Simulation summary

Formula, Symmetry, Case, Functional, Remark, Result, expt.
V2Ti2AlN3, No. 194, -, r2SCAN meta-GGA, -, shear modulus 153 GPa; E-modulus 370 GPa, -
W23Rh48Si, Pm, -, DFT (PBEsol), -, heat of formation -0.29 eV per atom, -
Zr4HfO, No. 15, interstitial chlorine (Cl_{i}), r2SCAN meta-GGA, -, Cl–host binding energy for a single guest atom 1.35 eV; V(host + one Cl atom) − V(host) 14.8 Å^3; ΔM_tot of the cell on adding one Cl atom 0.00 μ_B, -
Ca3AuN, Pm-3m, (110) surface, r2SCAN+rVV10, -, surface formation energy 0.92 J/m², -
LiInC2N4(011) surface, No. 60, -, r2SCAN meta-GGA, -, surface formation energy 0.59 J/m², -
Nb2HfC2, No. 160, -, r2SCAN meta-GGA, -, crystal density 9.52 g/cm^3; formation energy with respect to competing phases 56 meV per atom; atomization energy per atom 7.63 eV per atom; total DOS at the Fermi energy 0.37 per eV per atom, -
RhV2C, No. 194, -, r2SCAN meta-GGA, -, net magnetic moment μ 0.00 μ_B/atom, -
MgSr(110) surface, No. 221, -, r2SCAN+rVV10, -, work function 2.91 eV, -
WCaO4, No. 15, -, r2SCAN meta-GGA, -, heat of formation -2.82 eV per atom, WCaO4 (I41/a): formation enthalpy = -387 kcal/mol (298 K)
ordered HgTe0.25Se0.75(230) surface, No. 31, -, r2SCAN meta-GGA, perhaps lowered by a distortion, surface formation energy 0.13 J/m², -
corundum-type In2O3, -, -, r2SCAN meta-GGA, -, crystal density 7.23 g/cm^3; formation energy with respect to competing phases 21 meV per atom; atomization energy per atom 4.49 eV per atom, "density = 7.3115 g/cm³ (α, corundum); In2O3 (Ia-3): cohesive energy = 4.46 eV per atom (heats of formation)"
Sn3HgSbAs, No. 11, -, r2SCAN+rVV10, -, heat of formation 0.03 eV per atom, -
Ti8O9, No. 12, -, r2SCAN meta-GGA, -, heat of formation -2.76 eV per atom, -
MnGa3N20O56(210) surface, No. 1, -, r2SCAN+rVV10, perhaps lowered by a distortion, surface formation energy 0.24 J/m², -
Cs3Sb2I9, P-3m1, -, r2SCAN+rVV10, -, bulk modulus 14 GPa, -
ZnCu2GeTe2S2, No. 5, -, "the study of doping limits (r2SCAN+rVV10, against HSE06's band edges)", -, EC − EF at the n-type doping limit 0.72 eV; p-type pinning energy relative to the VBM -0.11 eV; lower of the n-type and p-type doping limits -0.11 eV, -
HgSc3N(310) surface, No. 221, -, r2SCAN meta-GGA, -, surface formation energy 1.86 J/m², -
Sc2O3, R-3c, -, r2SCAN meta-GGA, -, crystal density 3.92 g/cm^3; formation energy with respect to competing phases 37 meV per atom; atomization energy per atom 7.14 eV per atom, "Sc2O3 (Ia-3): cohesive energy = 7.07 eV per atom (heats of formation); Sc2O3 (cubic, Ia-3): density = 3.86 g/cm³ (293 K)"
Si2BAs, I-42d, (211) surface, r2SCAN meta-GGA, may be polar, surface formation energy 1.58 J/m², -
GaNi2Sc(110) surface, No. 225, spin-restricted, r2SCAN+rVV10, -, surface formation energy 1.74 J/m², -
WNb3Se8, No. 194, -, r2SCAN+rVV10, -, energy per unit area required to peel a layer from the bulk 24.8 meV/Å^2; E_exf (no vdW term) 5.75 meV/Å^2, -
InRu15B24, No. 156, compare: mixture, RPBE, -, volume calculated with the RPBE functional 9.79 Å³ per atom; E_form (GGA-RPBE) -0.202 eV per atom, -
RhMgLa(101) surface, No. 62, -, r2SCAN meta-GGA, -, "r2SCAN E_ads(CH4, molecular) -0.21 eV", -
Pd13Ga5, C2/m, -, r2SCAN meta-GGA, -, mean E_vac for a set of vacancies 0.91 eV, -
In2Ir2Mg3, No. 166, -, r2SCAN meta-GGA, -, crystal density 8.71 g/cm^3; formation energy with respect to competing phases 19 meV per atom; atomization energy per atom 3.83 eV per atom; total DOS at the Fermi energy 0.42 per eV per atom, -
HgAg2GeSe2S2, No. 5, -, r2SCAN+rVV10, -, shear modulus 13 GPa; E-modulus 35 GPa, -
AlLaSrO4, No. 107, -, HSE06 hybrid DFT, -, calculated Eg^dir 4.77 eV, -
Au6Pd(0001) surface, No. 166, -, DFT (PBEsol), -, surface formation energy 1.26 J/m², -
Sb12SiO20, No. 197, -, HSE06 hybrid DFT, -, calculated Eg^dir 3.73 eV, -
Nb2Zr2C3(201) surface, No. 12, -, r2SCAN meta-GGA, -, surface formation energy 2.36 J/m², -
La2Ni15In11, Cm, -, r2SCAN meta-GGA, -, heat of formation -0.24 eV per atom, -
KGeAs, No. 186, -, r2SCAN meta-GGA, -, crystal density 3.79 g/cm^3; formation energy with respect to competing phases 34 meV per atom; atomization energy per atom 2.93 eV per atom, -